Simulation summary

| formula | symmetry | case | functional | remark | result |
|---|---|---|---|---|---|
| BaAu2O2 | I41/amd | element: O | HSE06, with a core hole and no reference | - | mean O 1s core-level binding energy from HSE06 core-hole calculations 528.12 eV |
| Be₅Si₂N₆ | C222 | - | HSE06 | - | volume per atom 8 Å³ per atom |
| CsRbAl6Ge2Sb4 | C2/c | - | HSE06 | - | calculated E_gap 0.4 eV |
| Cu6HfTaTe7I | Cm | - | strained cells' levels (r2SCAN, without spin-orbit coupling) | - | CBM deformation potential E_def 1.5 eV |
| Ti₇Ge₂N₁₀ | P3̄m1 | compare: mixture | LDA against the same mixture relaxed again | - | formation energy with respect to competing phases (LDA) 21 meV atom⁻¹ |
| ScOs2Sb | Fm-3m | - | r2SCAN | - | calculated E_gap 0.0 eV |
| SrFe₂OS₂ | Pmmn | - | r2SCAN | without scattering by spins | κph,a (300 K, r2SCAN BTE) 5.48 W/mK; κ_lat,b (300 K, BTE, r2SCAN) 3.83 W/mK; c-axis lattice thermal conductivity at 300 K from the Boltzmann transport equation with r2SCAN 3.75 W/mK; average lattice thermal conductivity κL at 300 K without isotope scattering (Boltzmann transport equation, r2SCAN) 4.37 W/mK; highest principal lattice thermal conductivity (LTC) at 300 K from an r2SCAN phonon BTE calculation 5.48 W/mK |
| titanium niobium oxide (TiNb₄O₅) | P4/mmm | spin-orbit: if heavy | isotropic Eliashberg theory in r2SCAN | - | Tc from the isotropic Eliashberg equations using r2SCAN with any SOC correction applied 0.9 K |